* annealed Ga-doped Ge (Ga content 10^19.92 cm⁻³, growth temperature 900 °C, hydrogen pressure during growth 10^−1 bar, annealing temperature 300 °C): VASP (PBEsol with hybrid band edges) common logarithm of the number of holes per cubic centimeter 19.92, acceptor ionization energy 0.00817 eV, log10 of the compensating charge concentration in cm⁻³ 12.92, μ − μ_sat -0.508 eV
* (B, As)-codoped Si (N_B = 10^19.15 cm⁻³, N_As = 10^19.1 cm⁻³, T_growth = 700 °C): VASP (PBEsol with hybrid band edges) common logarithm of the number of holes per cubic centimeter 18.19, acceptor ionization energy 0.0274 eV, μ − μ_sat 0.0358 eV
* sodium-doped SnS with a dopant concentration of 10^18.75 cm⁻³, grown at 480 °C and anion share 1: our DFT code (r2SCAN) common logarithm of the number of holes per cubic centimeter 20.00, acceptor ionization energy 0.00141 eV, log10 of the compensating charge concentration in cm⁻³ 12.83, μ − μ_sat -0.378 eV
* GaSe, doped with 10^18.1 cm⁻³ Cd, grown at 700 °C with anion share 1: VASP (PBEsol with hybrid band edges) common logarithm of the number of holes per cubic centimeter 16.64, common logarithm of the solubility per cubic centimeter 17.09, μ − μ_sat 0.345 eV
* tantalum-doped WS₂ with a dopant concentration of 10^19 cm⁻³, grown at 900 °C and anion share 0: HSE06 defect energies in mass action common logarithm of the number of holes per cubic centimeter 17.75, μ − μ_sat -0.923 eV
* niobium-doped WSe₂ with a dopant concentration of 10^20 cm⁻³, grown at 1100 °C and anion share 0.3: VASP (PBEsol) common logarithm of the number of holes per cubic centimeter 20.00, acceptor ionization energy 0.0789 eV, common logarithm of the solubility per cubic centimeter 21.23, μ − μ_sat -0.766 eV
* zinc-doped GaAs with a dopant concentration of 10^18.4 cm⁻³, grown at 400 °C and anion share 0.6: HSE (33% exact exchange) defect energies in mass action common logarithm of the number of holes per cubic centimeter 18.40, common logarithm of the solubility per cubic centimeter 18.95, μ − μ_sat -0.149 eV
* magnesium-doped GaAs with a dopant concentration of 10^18.3 cm⁻³, grown at 800 °C and anion share 0.9: VASP (PBEsol with hybrid band edges) common logarithm of the number of holes per cubic centimeter 18.28, acceptor ionization energy 0.0203 eV, log10 of the compensating charge concentration in cm⁻³ 16.86, common logarithm of the solubility per cubic centimeter 18.85, μ − μ_sat -0.235 eV
* Al-doped Ge (10^20.47 cm⁻³) grown at 900 °C: our DFT code (r2SCAN) common logarithm of the number of holes per cubic centimeter 20.47
* cubic-phase BN containing 10^18 Ge atoms/cm³ after growth at 900 °C with anion share 0: VASP (PBEsol with hybrid band edges) (remark: an upper limit) common logarithm of the number of holes per cubic centimeter 0.0000, common logarithm of the solubility per cubic centimeter 10.00
* annealed Ga-doped Si (Ga content 10^20.25 cm⁻³, growth temperature 900 °C, hydrogen pressure during growth 10^0 bar, annealing temperature 725 °C): VASP (PBEsol with hybrid band edges) common logarithm of the number of holes per cubic centimeter 20.24, acceptor ionization energy 0.0431 eV, μ − μ_sat 0.378 eV
* GaAs, doped with 10^18.85 cm⁻³ Be, grown at 1000 °C with anion share 0.15: our DFT code (r2SCAN) common logarithm of the number of holes per cubic centimeter 18.85, common logarithm of the solubility per cubic centimeter 20.29, μ − μ_sat -0.749 eV
* WSe₂-based alloy (WS₂ fraction: 10%, dopant: Nb, doping level: 10^19.33/cm³, growth temp.: 800 °C, anion share: 0): HSE06 defect energies in mass action common logarithm of the number of holes per cubic centimeter 18.45, common logarithm of the solubility per cubic centimeter 20.36, μ − μ_sat -0.530 eV
* sodium-doped SnSe with a dopant concentration of 10^19.6 cm⁻³, grown at 300 °C and anion share 1: VASP (PBEsol) common logarithm of the number of holes per cubic centimeter 19.71, μ − μ_sat -0.207 eV
* beryllium-doped GaSb with a dopant concentration of 10^18.4 cm⁻³, grown at 630 °C and anion share 0.7: our DFT code (r2SCAN) common logarithm of the number of holes per cubic centimeter 18.44, acceptor ionization energy 0.00997 eV, log10 of the compensating charge concentration in cm⁻³ 12.81, μ − μ_sat -0.758 eV
* crystal of WS₂ with arsenic doping of 10^17.1 per cm³, thermally annealed at 425 °C following 600 °C growth at anion share 0.3 under hydrogen at 10^−3.5 bar: VASP (PBEsol with hybrid band edges) (remark: hydrogen from H2 or its compound with the anion, whichever gives it the lower chemical potential) common logarithm of the number of holes per cubic centimeter 16.31, μ − μ_sat 0.00498 eV